Computed values

Compound & Symmetry & Method & Phonon contribution to the Helmholtz free energy (T = 50 K) [meV/atom] & Phonon contribution to the Helmholtz free energy (T = 100 K) [meV/atom] & Phonon contribution to the Helmholtz free energy (T = 200 K) [meV/atom] & Phonon contribution to the Helmholtz free energy (T = 298 K) [meV/atom] & Phonon contribution to the Helmholtz free energy (T = 600 K) [meV/atom] & Phonon contribution to the Helmholtz free energy (T = 1000 K) [meV/atom] \\
\hline
ZnMnO5P & C2/c, no. 15 & r²SCAN+U & 82 & 81 & 72 & 56 & -25 & -185 \\